Calculations on an MFM capacitor of tetragonal (P4mm) PbZr$_{0.5}$Ti$_{0.5}$O$_3$ (001) with its Ir-terminated IrAl(001) top and bottom electrodes shorted (16 cation planes thick, ending in (Zr,Ti)O2 below and PbO above, ordered alloy, CsCl-type IrAl strained to fit the film, abrupt single-domain model, polarized toward the top interface, at the interface that the polarization points toward) with r2SCAN+rVV10 (remark: not checked against measurements; the electrode is strained by up to 5.7%) yield a surface density of contacts between the film's Pb and the electrode's Ir of 6.3 per nm², a min. contact length (film Pb to electrode Ir) of 2.67 angstrom and an avg. contact length, film Pb to electrode Ir of 2.67 angstrom.

Calculations on Ga vacancy near the interface of coherently strained Al$_{0.25}$Ga$_{0.75}$N on GaN(0001) (in GaN, 3.6 Å from interface 1 (GaN (0001), Ga face, against Al$_{0.25}$Ga$_{0.75}$N), 4 N neighbours) with hybrid DFT (HSE06) (remark: one site in one model; this method missed its lab check) yield an energy of the -1/-2 transition level relative to the valence-band edge of Al$_{0.25}$Ga$_{0.75}$N of 2.06 eV, a (-1/-2) charge transition level below the CBM of Al$_{0.25}$Ga$_{0.75}$N of 1.65 eV, an energy of the -2/-3 transition level relative to the valence-band edge of GaN of 2.22 eV, a (-2/-3) charge transition level below the CBM of GaN of 0.99 eV, an energy of the -2/-3 transition level relative to the valence-band edge of Al$_{0.25}$Ga$_{0.75}$N of 2.46 eV and a (-2/-3) charge transition level below the CBM of Al$_{0.25}$Ga$_{0.75}$N of 1.25 eV.

Calculations on B$_{Si}$-Al$_{Si}$ in 3C-carborundum in F$\bar{4}$3m (3C polytype, charge -1, spin 1/2, about Cs symmetry, nucleus: Al with 4 C at 1.96 to 2.12 Å, part of the defect, 2.12 Å from the atom with the most spin) with DD-PBE0 on HSE06 geometries yield an e²qQ/h of ²⁷Al of 12.2 MHz and a local spin population from Voronoi analysis of 0.060 electrons.

With ωB97M-V/C-PCM//B3LYP-D4, we obtain for the aqueous cleavage of the Ga-O bond of Ga(OH)2(H2O)-OGa(OH)2(H2O) (a cluster model of Ga2O3) by HCl (3 further explicit waters, etchant at 1 mol/L, its parts already together, a path on which the metal first binds the new group) (remark: this method missed its lab check; the change with temperature is unreliable; the metal has fewer neighbors than in many solids, so may react far more easily than its film; the metal may hold too few waters; ωB97M-V's barriers on metals are below measured ones; forms with a further bridge, which can be much lower, were left out) a log10(k$_{Eyring}$/s⁻¹) per bond at 80 °C with 1 mol/L pre-associated etchant of 9.0.

Calculations on a free-standing (100) film of 6 cation layers cut from polar orthorhombic (Pca21) HfO2 (polar axis c, 1×2 cell, bare, doped with 1 Mg for Hf and 1 O vacancy per 51 Å² cell, dopants in the outermost cation layer) with r2SCAN on r2SCAN+rVV10 geometries (remark: the same calculation in r2SCAN+rVV10 missed its lab check; the doped film is only metastable; the doped film is only metastable with the dopants in the middle; includes a rearrangement of a face with the dopants in the middle) yield an energy of segregation from the centre of the film (negative if favourable) of -1.295 eV per Mg.

Calculations on Ca on Al's site next to Ca on Al's site in wurtzite AlN in P63mc (charge +1, spin 3/2, about C1 symmetry, nucleus: Ca with 5 N at 2.16 to 2.73 Å, part of the defect, 2.28 Å from the atom with the most spin) with DD-PBE0 on HSE06 geometries (remark: the ground state is unsure) yield a calcium-43 NQCC of 3.44 MHz and a local spin population from Voronoi analysis of 0.064 electrons.

Calculations on an O atom (bonded to 2 Ga and 1 Zn; 2.91 Å from the defect) at interstitial H (charge -1; as H on metal; nearest metals Zn at 1.7 Å, Zn at 1.7 Å, Zn at 3.2 Å, Ga at 3.3 Å and Ga at 3.3 Å) in a-GaZnO (Ga:Zn = 1:1) with DFT (r2SCAN) (remark: not checked against measurements; a learned potential made the glass; usually not the lowest form at this charge; without the cell's charged background, about 0.2 eV higher per unit of positive charge; with the core hole its sign may differ) yield an initial-state O 1s core-level binding energy shift relative to the O average in the defect-free film of 0.23 eV and an O 1s binding energy shift in the initial-state approximation, relative to the same atom without the defect of 0.00 eV.

Calculations on the gas-phase dissociative ionization e⁻ + CoCp(PF3) → Co(PF3) + Cp⁺ + 2 e⁻ with ωB97M-V//ωB97X-D3(BJ) (remark: not checked against measurements; spin-contaminated) yield a 0 K thermochemical threshold energy of 12.32 eV.

With transition-state theory on PBE0-D3(BJ) on r2SCAN+rVV10 geometries, we obtain for one H2O molecule in amorphous CaMgSi2O6 (remark: not checked against measurements; a learned potential made the glass; for the intact gas, which may also react with the glass; uncertain by an order of magnitude or more; a real film may be far more permeable; in some cells the gas reacts beyond the saddle, or a lower path may be missing, or one of the path's saddles is unconfirmed, so the barrier may be too low) a log10 P (P in mol m⁻¹ s⁻¹ Pa⁻¹, dilute gas, 200 °C, median of 5 cells) of -21.2, a log10 P (P in mol m⁻¹ s⁻¹ Pa⁻¹, dilute gas, 400 °C, median of 5 cells) of -19.7 and a log10 P (P in mol m⁻¹ s⁻¹ Pa⁻¹, dilute gas, 900 °C, median of 5 cells) of -18.1.

With ωB97M-V/SMD//B3LYP-D4, we obtain for the first transition state in the aqueous cleavage of the Si-H bond of Si(OSiH3)2(SiH3)-H (a cluster model of silicon's native oxide) by HF2⁻ with NH4⁺ (3 further explicit waters, etchant at 1 mol/L, its parts already together, associative path; at this point: Si-F forms) a WBI(Si–H_leaving) of 0.87, a charge of the central Si in Knizia's intrinsic atomic orbital scheme of 1.20 e, a q$_{IAO}$(leaving H) of -0.19 e and a forming-bond Si–F Wiberg index of 0.23.

Calculations on the band of the rock of CH3 bonded to Si (mixed with the bend of OH bonded to two Al; 4 modes per cell) at the reacting site before the step O-H* + O-SiMe2(NMe2)* → (O)2SiMe2* + HNMe2 (earlier: SiMe2(NMe2)2 binds at O-H and loses NMe2 as HNMe2) on hydroxylated α-Al2O3(0001), with 15.3 bridging OH per nm² (1.4 nm² cell) with rev-vdW-DF2 (remark: not checked against measurements) yield an infrared band strength per cell for out-of-plane polarisation of 11 km/mol.

With r2SCAN+rVV10//rev-vdW-DF2, we obtain for CH$_3$NCH$_2$ adsorbed on Si-terminated NbSi$_2$(10$\bar{1}$2) precovered with 5.9 N per nm² (in-plane cell area 1.53 nm²) (remark: the same calculation in rev-vdW-DF2 missed its lab check on clean surfaces; the surface itself rearranges; the layer rearranges into a lower form than its reference) an adsorbate binding energy (negative = attractive) of -2.44 eV and a shift in adsorption energy vs. the clean surface (positive if weaker) of -0.47 eV.